Simulation summary

Within r²SCAN on HSE06 geometries, a defect pair of the Si vacancy and a N-for-C substitution in 4H-carborundum (4H polytype, charge -2, spin 1/2, on the hexagonal site of C and the quasi-cubic site of Si, about C1 symmetry, nucleus: C with 4 Si at 1.88 to 1.90 Å, 2.92 Å from the atom with the most spin) (remark: in a test radical the isotropic part was over 25% off the all-electron value) is found to have an isotropic ¹³C hyperfine coupling constant of 20.2 MHz and a dipolar ¹³C hyperfine coupling constant T (A∥ = a<sub>iso</sub> + 2T) of 4.19 MHz. Within HSE06, a defect pair of H at an interstitial site and a C vacancy in cubic C (carbon) (Fd-3m) (charge -1, spin 1, about C3v symmetry, nucleus: C with 4 C at 1.49 to 1.55 Å, 1.49 Å from the atom with the most spin, mean of 3 alike) is found to have an isotropic ¹³C hyperfine coupling constant of -10.0 MHz, a dipolar ¹³C hyperfine coupling constant T (A∥ = a<sub>iso</sub> + 2T) of 0.63 MHz, a Voronoi spin population of the atom of -0.007 electrons, a spin-up minus spin-down s occupation in the atom's PAW sphere of -0.003 electrons and a p contribution to the site's PAW-sphere spin magnetisation of -0.013 electrons.